- ZnHg2La in Fm-3m, Cd_{Zn}, sublattice concentration 1/8: r2SCAN (remark: doubtful) substitution energy -0.4 eV
- (1 1 1)-oriented Ni8N surface in Fm-3m, film thickness 12.3 Å: r2SCAN mean distance to the nearest neighbour 1.991 Å, distance between the film's outermost nuclei 10.29 Å, shortest distance between two atoms 1.832 Å
- (1 0 0)-oriented PtIr2 surface in I4/mmm, film thickness 9.6 Å: r2SCAN+SOC work function 5.0 eV
- In3NP2 in Imm2, (010) surface, 11.9 Å film: HSE06 (remark: doubtful: it includes the strain energy of another functional's geometry) surface energy 0.7 J/m²
- Ruddlesden–Popper Ti2Sr3O7, W_{Sr} (12-fold site), sublattice concentration 1/12: HSE06 (remark: doubtful: it includes the strain energy of another functional's geometry) substitution energy 8.8 eV
- InB4Sb5 in Cm, Al substituting for B (site 2 of 2), 1 in 12: r2SCAN lattice constant a 6.837 Å, lattice constant b 19.73 Å, lattice constant c 3.897 Å, mean distance from the doped site to its 4 nearest neighbours 2.587 Å, change in volume per atom 3.737 %
- BaCo2Si2 in I4/mmm: r2SCAN formation energy -0.4 eV per atom
- Ni2Co2Fe in I4mm: r2SCAN lattice constant a 2.476 Å, lattice constant c 17.72 Å
- Co2FeAl in Fm-3m, V substituting for Al, 25% V: PBEsol+DMFT largest lasting moment of a d shell in the paramagnet 2.518 μB, largest instantaneous moment of a d shell 2.724 μB
- Bi2BaO6 in P-31m: PBEsol (remark: without LO-TO splitting) highest zone-center phonon frequency 555 cm⁻¹
- famatinite Cu3SbS4, Li_{Sb}, sublattice concentration 1/4: SevenNet-l3i5 (machine-learned potential) substitution energy -0.4 eV
- Mo5Ta2C3N4 in P-6m2: r2SCAN lattice constant a 2.918 Å, lattice constant c 19.90 Å